DFT results

r2SCAN+rVV10 gives Tl2SnSb2S6 (P-3) a net spin moment of 0.0 μB per atom.